First-principles data

1. SrMoSe4 (I41/amd): r²SCAN calculated band gap 0.8 eV
2. Mg2Zn2STe3 (R3m): r2SCAN+D4 calculated band gap 0.9 eV
3. HfPtS3Te (P3m1), +4.5% uniaxial strain along [0001]: HSE06 calculated band gap 0.8 eV
4. ordered ZnS₀.₅Se₀.₅ (R3m): PBE0@PBE calculated band gap 3.3 eV